DFT results

Formula & Symmetry & System & Theory & Remark & Result \\
\hline
IrCs4S2O2 & P-1, triclinic & - & HSE06 & doubtful & theoretical band gap 1.2 eV \\
CdRb2FCl3 & Immm, orthorhombic & - & GW (G0W0 from r2SCAN) & - & theoretical widest gap near the Fermi level 6.167 eV; theoretical gap between filled and empty levels 6.167 eV \\
zircon-type CrEuO4 & - & - & HISS & - & net magnetic moment 1.2 μB/atom \\
SbBO3 & - & Ti_{Sb} in a sheet, 1 in 6 & PBEsol & doubtful & ionization energy 3.6 eV \\